Task: estimate the r²SCAN + T-matrix and Boltzmann transport result for Cu_C in 4H-silicon carbide (4H phase, Cu displaced from the quasi-cubic C site on relaxation, +3 charge state, 1×10²⁰ defects per cm³, without phonon-electron scattering, isotropic average) (remark: this method missed its lab check on dopants that give free carriers; the defect's scattering is probably a little low; may not be converged in the phonon mesh).
Answer: κ_lat at 300 K with the defect modeled as a pure force-constant perturbation 184 W m-1 K-1